Crystal  Space group  System  Theory  Remark  Core-level O 1s binding-energy shift (relative to the same site in the perfect crystal) [eV]  Core-level O 1s binding-energy shift (relative to the mean over O's sites in the perfect crystal) [eV]  Initial-state part of the O 1s shift (relative to the same site in the perfect crystal) [eV]  Final-state (screening) part of the O 1s shift (relative to the same site in the perfect crystal) [eV]
monoclinic ZrO2  P2_1/c, monoclinic  S-on-O substitution, charge 0, on the O site with 3 Zr at 2.05 to 2.16 Å, atom: O with 3 Zr at 2.04 to 2.28 Å, 2.8 Å from the defect  r2SCAN ΔSCF  such values missed their lab check  -0.27  -0.49  -0.15  -0.12